When the gas-phase dissociative ionization e⁻ + AsH2Me → AsHMe⁺ + H + 2 e⁻ is calculated with PBE0-D3(BJ)//ωB97X-D3(BJ) (remark: not checked against measurements), the thermodynamic threshold energy at 0 K is 11.54 eV.
We ran r²SCAN on HSE06 geometries on a vacancy of Ga in InGaZnO4 (space group P2/m) (Ga and Zn ordered in rows, charge -2, spin 1/2, about Cs symmetry, nucleus: O with 3 In at 2.09 to 2.10 Å, 3.22 Å from the atom with the most spin) (remark: this charge is never the stable one; a lower, rearranged state exists; the state is in doubt) and found that its C_Q(¹⁷O) is 2.98 MHz and its atomic spin population (Voronoi partitioning) is 0.044 electrons.
We ran harmonic transition-state theory on optB88-vdW//rev-vdW-DF2 on RuF(ads) → Ru(ads) + F(ads) on B-covered Ru(0001) (23.6 B atoms/nm²) (surface cell area 1.02 nm²) (remark: the same calculation in rev-vdW-DF2 missed its lab check on clean surfaces' barriers; the layer has a lower arrangement that the search missed; the search may have missed a lower arrangement of the layer; only an estimate, as no saddle converged) and found that its log10(k_1/s⁻¹), forward step, T = 200 °C is 12.9, its log10(k_1/s⁻¹), forward step, T = 300 °C is 12.8 and its log10(k_1/s⁻¹), forward step, T = 400 °C is 12.8.
When a Pca2_1 Hf0.5Zr0.5O2(111) ferroelectric capacitor with Mo(111) electrodes under short-circuit boundary conditions (6 cation planes thick, ordered alloy, bcc Mo strained to fit the film, abrupt single-domain model, polarization counted from cubic fluorite, at the interface that the polarization points away from) is calculated with r²SCAN+rVV10 (remark: not checked against measurements; the electrode is strained by up to 7.2%), the areal density of O(film)–Mo(electrode) contacts is 15.5 per nm², the shortest contact distance between film O and electrode Mo atoms is 2.09 Å, the average O(film)–Mo(electrode) contact distance is 2.23 Å, the areal density of Hf(film)–Mo(electrode) contacts is 15.5 per nm², the shortest contact distance between film Hf and electrode Mo atoms is 2.93 Å and the average Hf(film)–Mo(electrode) contact distance is 3.54 Å.
When a short-circuited metal-insulator-metal stack (metal: Ta(110), insulator: wurtzite Al0.67Sc0.33N(0001)) (8 cation planes thick, ordered alloy with zigzag chains of the rarer cation, bcc Ta strained to fit the film, single domain) is calculated with RPBE on r²SCAN+rVV10 geometries (remark: not checked against measurements; the electrode is strained by up to 5.2%; an interface reacted), the E_⊥ in the film (normal to the film plane, negative if opposing P) is 0.5 MV/cm.
When the reaction GeH3* + H* → GeH2* + H2(g) (elimination from an adsorbed fragment; the group's H leaves with the other site's H) at neighbouring atoms of two dimers in one row (Ge-GeH3 and Ge-H) on otherwise H-covered Si(001)-2×1 (2.36 nm² cell) is calculated with rev-vdW-DF2//r²SCAN+rVV10 (remark: not checked against measurements), the activation energy barrier (E_a) is 2.02 eV and the reverse barrier from an intermediate is 1.37 eV.
When carbon incorporated on the gallium sublattice in gallium arsenide (neutral charge state with 1 unpaired electron) is calculated with r²SCAN + T-matrix (remark: not checked against measurements; leaves out scattering by the defect's spin or reorientation; the change in the bonds probably reaches beyond the atoms calculated), the phonon-scattering resonance frequency f_res is 3.5 THz.
When OH* dissociation to H* and O* on the Si-terminated Mo3Si(110) surface is calculated with rev-vdW-DF2, the O-H bond length in the transition state (breaking bond) is 1.38 Å, the TS imaginary mode frequency with a frozen slab (absolute value) is 1440 cm-1, the q_ads(TS), net Bader charge is -1.22 e and the ZPE difference between transition state and initial state is -0.18 eV.